gaseous Nb(SH), name: (sulfanyl)niobium | G0W0@ωB97X-D3(BJ)//ωB97X-D3(BJ) (remark: not checked against measurements) | binding energy of occupied level 1 counted down from the HOMO, degenerate levels counted once 7.1 eV | binding energy of occupied level 2 counted down from the HOMO, degenerate levels counted once 7.3 eV | binding energy of occupied level 3 counted down from the HOMO, degenerate levels counted once 9.5 eV | binding energy of occupied level 4 counted down from the HOMO, degenerate levels counted once 10.1 eV | binding energy of occupied level 5 counted down from the HOMO, degenerate levels counted once 10.4 eV | binding energy of occupied level 6 counted down from the HOMO, degenerate levels counted once 13.3 eV
indium monophosphide (InP) (F-43m), Sb_P at the P core of the 30° Shockley partial dislocation, Burgers vector 1/6⟨112⟩, line along ⟨110⟩, glide plane (111), core structure: glide set, with its core atoms paired along the line, one defect per 16.7 Å of line | HSE06 on r2SCAN geometries (remark: not checked against measurements) | thermodynamically stable defect charge state at the core, midgap Fermi level 0.00 e | most stable charge state in the bulk with the Fermi level at mid-gap 0.00 e
gas-phase ligand exchange PtH(MeCp)(CH3)2 + SiH4 → PtH2(MeCp)(CH3) + SiH3CH3 | ωB97X-D3(BJ) | ΔS_rxn at 298 K and 1 bar 8.5 J/(mol K) | zero-point energy correction to the reaction enthalpy 3.0 kJ/mol
low-cristobalite SiO2(101) carrying 4.9 single (Q³) SiOH groups per 100 Å², reaction Si-O-H* + InMe3 → Si-O-InMe2* + CH4 (next cycle's ligand exchange; following O-H* + SiCl4 → O-SiCl3* + HCl and then O-SiCl3* + H2O → O-SiCl2(OH)* + HCl and then O-SiCl2(OH)* + H2O → O-SiCl(OH)2* + HCl and then O-SiCl(OH)2* + H2O → O-Si(OH)3* + HCl; the grafted Si is bonded to one O of the surface), periodic cell with a 1.63 nm² cross section | rev-vdW-DF2//r2SCAN+rVV10 (remark: r2SCAN+rVV10 missed its lab check on barriers) | transition-state energy above the adsorbed reactants 0.59 eV | energy of the transition state with respect to the infinitely separated reactants -0.16 eV | backward activation energy from the adsorbed product complex 1.44 eV | overall kinetic barrier (largest E_later − E_earlier over all pairs of states, counting desorption) 0.59 eV
the aqueous cleavage of the Si-O bond of SiF-O at a bridgehead of the cage Si(OSiH2O)3SiH (a cluster model of SiO2) by HF2⁻, 3 further explicit waters, etchant at 1 mol/L, associative path | LC-ωPBE-D3(BJ)/SMD//B3LYP-D4 (remark: this method missed its lab check; the change with temperature is unreliable) | log10 of the per-bond transition state theory rate in s⁻¹ at 80 °C in 1 M etchant 3.7
ZnF2(110) with one added ZnF2 unit, ligand transfer F* + TiCl4 → Cl* + TiFCl3, which hands Cl to the added Zn atom (originally bonded to 5 F), 1.65 nm² cell | r2SCAN+rVV10 | change in zero-point energy on adsorption, before reaction 0.02 eV
bulk crystalline MgF2 (P42/mnm), etch reaction MgF2(s) + 2 CF3COOH(g) → Mg(CF3COO)2(g) + 2 HF(g) | r2SCAN+rVV10 | overall ΔE per removed atom 3.43 eV
wurtzite AlN (P63mc), Ca on Al's site next to Mg on Al's site, charge -1, spin 1/2, about Cs symmetry, nucleus: Ca with 5 N at 2.18 to 2.89 Å, part of the defect, 2.19 Å from the atom with the most spin | DD-PBE0 on HSE06 geometries (remark: the isotropic part lacks core polarization) | ⁴³Ca Fermi-contact hyperfine constant -20.4 MHz | anisotropic ⁴³Ca hyperfine constant b (A∥ = a + 2b) -8.46 MHz
monoclinic zirconium(IV) oxide, Tc_{Zr} center, charge 0, spin 3/2, about C1 symmetry, nucleus: Tc with 6 O at 1.94 to 2.16 Å, part of the defect and with the most spin | DD-PBE0 on HSE06 geometries | spin-up minus spin-down electron count in the atom's Voronoi cell 2.425 electrons
silicon (100)-(2×1) with a single iodine on each dimer atom, etch step (*Si)2(*SiI)SiI + I(g) → Si-I-Si, with the radical bridging the two atoms whose bond has parted (I• breaking the Si-Si back bond), lateral cell area of 1.18 nm² | HSE06-D3(BJ)//r2SCAN+rVV10 (remark: not checked against measurements; includes the strain of a crowded layer; other bonds change too; without the halogen atom's spin-orbit coupling) | ΔE_rxn (separated reactants → product) 0.75 eV
SiH2Cl2 adsorbed on β-Si3N4(0001) with 6.0 Cl and 6.0 NH per nm², coverage 0.67 per nm², intact | ωB97M-V//r2SCAN+rVV10 (remark: not checked against measurements) | electronic adsorption energy ΔE_ads, exothermic negative -0.27 eV
amorphous multicomponent oxide with In, Ga and Zn cations in a mole ratio of 5:1:6, Zn atom (bonded to 3 O at 1.86 to 1.93 Å), melt-quench model no. 5, without defects | LAK on r2SCAN geometries (remark: such values missed their lab check; a learned potential made the glass) | ⁶⁷Zn quadrupolar coupling constant C_Q 50.6 MHz